First-principles data

Formula & Symmetry & Case & Method & Remark & E_f [eV atom⁻¹] & observed \\
\hline
tetragonal Hf₂TiZrN₄ & I-4m2 & - & DFT (PBEsol) & - & -1.87 & - \\
IrPtAl2 & P4/mmm & - & RPBE & - & -0.93 & - \\
cubic AlKSi & F-43m & - & r2SCAN meta-GGA & doubtful: it includes the strain energy of another functional's geometry & 0.35 & - \\
SnO2 & I-42d & - & r2SCAN meta-GGA & - & -1.43 & SnO2 (rutile, P42/mnm): formation enthalpy = -138.8 kcal/mol \\
NbIr & P4/mmm & - & DFT (PBEsol) & - & -0.55 & - \\
hexagonal NbV₂HfN₄ & P-6m2 & - & r2SCAN meta-GGA & - & -1.30 & - \\
tetragonal TiHfN₂ & P4/mmm & 1/1 SL & MACE-MPA-0 (machine-learned potential) & - & -1.78 & - \\
HfTaNbC3 & I4mm & - & PET-OMAD-S (machine-learned potential) & - & -0.80 & - \\
cubic Al₃BP₄ & P-43m & - & SCAN & doubtful: it includes the strain energy of another functional's geometry & -0.52 & - \\
trigonal ZnPb₂STe₂ & P-3m1 & - & DFT (PBEsol) & - & -0.34 & - \\
B2 HgCa & - & - & rSCAN & doubtful: it includes the strain energy of another functional's geometry & -0.58 & formation enthalpy = -114 kJ/mol (298 K, Knudsen effusion mass spectrometry) \\
hexagonal MoWN₂ & P-6m2 & - & r2SCAN+SOC & doubtful: it includes the strain energy of another functional's geometry & -0.35 & - \\
hexagonal SnPdAu₂ & P-6m2 & - & DFT (PBEsol) & - & 0.00 & - \\
hexagonal CuPt & P6₃/mmc & - & PET-OMAD-S (machine-learned potential) & - & 0.37 & - \\
A15 V3Pt & Pm-3n & - & BLYP & - & -0.42 & - \\
CdSe & P63/mmc & - & rSCAN & - & -0.61 & CdSe (P63mc): formation enthalpy = -136.1 kJ/mol (298 K) \\
hexagonal HfMoNbC & P-6m2 & - & DFT (PBEsol) & - & -0.22 & - \\
B2 OsHf & - & - & PET-OMAD-S (machine-learned potential) & - & -0.65 & formation enthalpy = -93.4 kJ/mol \\
rhombohedral Al₄Sb₃As & R3m & - & revPBE & doubtful: it includes the strain energy of another functional's geometry & -0.23 & - \\
Heusler AlCu₂Hf & Fm-3m & - & DFT-LDA & - & -0.37 & - \\
cubic TiAgRhRu & F-43m & - & MACE-MPA-0 (machine-learned potential) & - & -0.09 & - \\
MoPdSi2 & P4/mmm & - & DFT (PBEsol) & - & -0.36 & - \\
niobium iron antimonide half-Heusler & - & - & DFT (PBEsol) & - & -0.42 & - \\
hexagonal NbHfN₂ & P-6m2 & - & DFT (PBE) & doubtful: it includes the strain energy of another functional's geometry & -1.37 & - \\
hexagonal TaSbS₂ & P-6m2 & - & DFT (PBEsol) & - & -0.84 & - \\
Ge3Si & P-4m2 & - & r2SCAN meta-GGA & - & 0.01 & - \\
tetragonal HgNa₂O₂ & I4/mmm & - & DFT (PBE) & doubtful: it includes the strain energy of another functional's geometry & -1.07 & - \\
rhombohedral MoSiC₂ & R3m & - & PET-OMAD-S (machine-learned potential) & - & 0.25 & - \\
CaB6 & Pm-3m & - & MACE-MPA-0 (machine-learned potential) & - & -0.42 & formation enthalpy = -28.6 kcal/mol (298 K) \\
cubic Rh₆TiTa & Fm-3m & - & DFT (PBEsol) & - & -0.63 & - \\
rhombohedral Al₄P₃As & R3m & - & DFT (PBEsol) & - & -0.53 & - \\
rhombohedral MoTiC & R3m & - & DFT (PBEsol) & - & -0.46 & - \\